Calculated properties

Calculations on transition state 2 of the aqueous-phase WO2(OH)-OWO2OH + HF reaction (W–O scission, cluster model of WO3) (2 further explicit waters, etchant at 1 mol/L, a path on which the metal first binds the new group; at this point: 2 H transfers) with ωB97M-V/SMD//B3LYP-D4 yield a WBI(W–O_leaving) of 0.22, a charge of the central W in Knizia's intrinsic atomic orbital scheme of 2.10 e and a leaving O atom charge (IAO) of -0.83 e.